fluorinated α-Al2O3(0001), with 15.3 F per nm², reaction AlBr* + F* + HBr(g) → AlBr2* + HF(g) at a top Al atom (originally bonded to 3 O and 3 F), 1.37 nm² cell | rev-vdW-DF2//r2SCAN+rVV10 (remark: not checked against measurements; a state may be metastable) | reaction energy for uptake of the ligand: 1.74 eV
GaF3(01-12) with an extra GaF3 formula unit, reaction GaCl* + F* + HCl(g) → GaCl2* + HF(g) at the added Ga atom (originally bonded to 6 F), periodic surface cell, 2.01 nm² in area | RPBE//r2SCAN+rVV10 (remark: not checked against measurements) | reaction energy for uptake of the ligand: -0.07 eV
fluorinated β-Ga2O3(010) with 11.6 F/nm², reaction Ga* + N2H4(g) → Ga(N2H4)* at a top Ga atom (originally bonded to 3 F and 2 O), periodic surface cell, 1.37 nm² in area | r2SCAN+rVV10 (remark: not checked against measurements; the surface is metastable, as it has a lower form) | reaction energy for uptake of the ligand: -2.32 eV
5-fold site of α-AlF3(01-12), reaction Al* + THF(g) → Al(THF)* at a top Al atom (originally bonded to 5 F), periodic surface cell, 1.92 nm² in area | r2SCAN+rVV10 (remark: not checked against measurements) | reaction energy for uptake of the ligand: -2.10 eV
(01-12) facet of InF3, reaction In* + F* + HCOOH(g) → In(HCOO)* + HF(g) at a top In atom (originally bonded to 6 F), periodic surface cell, 1.17 nm² in area | HSE06-D3(BJ)//r2SCAN+rVV10 (remark: not checked against measurements) | reaction energy for uptake of the ligand: -0.67 eV
5-coordinated surface site of ScF3 (100), reaction Sc(HCOO)2* + F* + HCOOH(g) → Sc(HCOO)3* + HF(g) at a top Sc atom (originally bonded to 5 F), periodic surface cell, 1.62 nm² in area | ωB97M-V//r2SCAN+rVV10 (remark: not checked against measurements; a state may be metastable) | reaction energy for uptake of the ligand: 0.09 eV
amorphous AlOF (a-AlOF), reaction AlCl* + F* + SiCl4(g) → AlCl2* + SiFCl3(g) at a top Al atom (originally bonded to 4 F and 2 O), 1.39 nm² supercell with the surface rebuilt | r2SCAN+rVV10 (remark: not checked against measurements; a state may be metastable; one site of one small amorphous model) | reaction energy for uptake of the ligand: -0.08 eV
(100) facet of HfF4, reaction Hf(acac)2* + F* + Sn(acac)2(g) → Hf(acac)3* + SnF(acac)(g) at a top Hf atom (originally bonded to 6 F), periodic surface cell, 1.52 nm² in area | rev-vdW-DF2//r2SCAN+rVV10 (remark: not checked against measurements; a state may be metastable) | reaction energy for uptake of the ligand: 0.45 eV
(111) facet of BaF2, reaction Ba* + F* + CH4(g) → Ba(CH3)* + HF(g) at a top Ba atom (originally bonded to 7 F), periodic surface cell, 1.48 nm² in area | ωB97M-V//r2SCAN+rVV10 (remark: not checked against measurements) | reaction energy for uptake of the ligand: 3.10 eV
fluorine-passivated wurtzite ZnO(10-10) with 11.9 fluorine atoms per nm², reaction Zn* + F* + Ga(NMe2)3(g) → Zn(NMe2)* + GaF(NMe2)2(g) at a top Zn atom (originally bonded to 4 F and 1 O), periodic surface cell, 1.34 nm² in area | RPBE//r2SCAN+rVV10 (remark: not checked against measurements; the surface is metastable, as it has a lower form) | reaction energy for uptake of the ligand: -0.08 eV
(010) facet of YF3, reaction Y* + F* + Hhfac(g) → Y(hfac)* + HF(g) at a top Y atom (originally bonded to 8 F), periodic surface cell, 1.66 nm² in area | rev-vdW-DF2//r2SCAN+rVV10 (remark: not checked against measurements) | reaction energy for uptake of the ligand: -0.08 eV
fluorinated monoclinic HfO2(-111) surface at a F coverage of 18.3 nm⁻², reaction Hf* + F* + Al(CH3)3(g) → Hf(CH3)* + AlF(CH3)2(g) at a top Hf atom (originally bonded to already come out onto the surface, 6.3 Å from its site, and has 6 F), 1.31 nm² supercell with the surface rebuilt | r2SCAN+rVV10 (remark: not checked against measurements; the surface has many rebuilt forms, and lower ones may exist; the surface is metastable, as it has a lower form) | reaction energy for uptake of the ligand: 0.24 eV
amorphous HfF4 (a-HfF4), reaction HfCl* + F* + HCl(g) → HfCl2* + HF(g) at a top Hf atom (originally bonded to 6 F), periodic surface cell, 1.39 nm² in area | r2SCAN+rVV10 (remark: not checked against measurements; one site of one small amorphous model) | reaction energy for uptake of the ligand: 0.25 eV
fluorinated monoclinic ZrO2(-111) surface at a F coverage of 18.0 nm⁻², reaction Zr* + F* + HNMe2(g) → Zr(NMe2)* + HF(g) at a top Zr atom (originally bonded to already come out onto the surface, 6.4 Å from its site, and has 6 F), 1.33 nm² supercell with the surface rebuilt | RPBE//r2SCAN+rVV10 (remark: not checked against measurements; includes a rearrangement of the surface; the surface has many rebuilt forms, and lower ones may exist; the surface is metastable, as it has a lower form) | reaction energy for uptake of the ligand: 1.72 eV
(110) facet of ZnF2, reaction Zn* + F* + Ga(NMe2)3(g) → Zn(NMe2)* + GaF(NMe2)2(g) at a top Zn atom (originally bonded to 5 F), periodic surface cell, 1.65 nm² in area | HSE06-D3(BJ)//r2SCAN+rVV10 (remark: not checked against measurements) | reaction energy for uptake of the ligand: 0.44 eV
NiCl2(10-14) with an extra NiCl2 formula unit, reaction Ni* + Cl* + Hhfac(g) → Ni(hfac)* + HCl(g) at the added Ni atom (originally bonded to 4 Cl), periodic surface cell, 1.44 nm² in area | r2SCAN+rVV10 (remark: not checked against measurements) | reaction energy for uptake of the ligand: -0.75 eV